Calculated properties

TaNi2/GaP (001) metal-semiconductor junction | r2SCAN with HSE06 band edges (remark: this method failed its lab check) | Φ_Bn 1.12 eV | Φ_Bp 1.11 eV
La2SiO5 (100) with a Ni (110) overlayer | r2SCAN+rVV10 (remark: this method failed a lab check: work of separation) | work of separation 1.56 J/m²
MgI2 (0001) with a Ge2Sb2Te5 (0001) overlayer | r2SCAN+rVV10 | work of separation 0.24 J/m² | closest atomic contact across the interface 4.18 Å | interface dipole barrier 0.16 eV
Ni2Si/4H-SiC (000-1) metal-semiconductor junction | r2SCAN with HSE06 band edges (remark: this method failed its lab check) | Φ_Bn 1.18 eV | Φ_Bp 1.95 eV [experiment: Ni2Si on SiC (4H): Schottky barrier for electrons 1.6 eV (film, n-type epilayer, approximate value), Schottky barrier for holes 0.75 eV (1e+20 carriers per cm³, annealed ohmic contact, Al-implanted p-type (Al concentration given), thermionic field emission fit, contact resistivity vs temperature)]
InSe (0001) [P-6m2] with a Mo3Si (111) overlayer | r2SCAN+rVV10 (remark: this method failed a lab check: work of separation) | work of separation 1.35 J/m²
SrWO4 (101)/rhombohedral InSe (0001) heterojunction | r2SCAN+rVV10 with HSE06 band edges | valence band step from InSe to SrWO4 -1.18 eV | conduction band step from InSe to SrWO4 3.64 eV
amorphous SiO2/largely crystalline HfO2 with a mixed oxide layer of 75% Sr and 25% Sn | r2SCAN with HSE06's opening (remark: a learned potential made the glass) | computed slab E_g 4.244 eV
V3Pd/AlGaN2 (000-1) metal-semiconductor junction | r2SCAN with HSE06 band edges (remark: this method failed its lab check) | Φ_Bn 1.89 eV | Φ_Bp 2.29 eV
Ba3MgNb2O9 (01-11) with a SrS (100) overlayer | r2SCAN+rVV10 | work of separation 1.82 J/m² | closest atomic contact across the interface 2.49 Å | interface dipole barrier -0.03 eV
Cmc21 Ca3Ti2O7(110) on Cmcm Ta3N5(110) | r2SCAN+rVV10 with HSE06 band edges | valence band step from Ta3N5 to Ca3Ti2O7 -2.42 eV | conduction band step from Ta3N5 to Ca3Ti2O7 -0.62 eV
HfIr3/ZnO (000-1) metal-semiconductor junction | DFT (r2SCAN) | energy per unit interface area -0.27 J/m²
ScIn3/Ga2AsSb (001) metal-semiconductor junction | DFT (r2SCAN) | energy per unit interface area 0.30 J/m²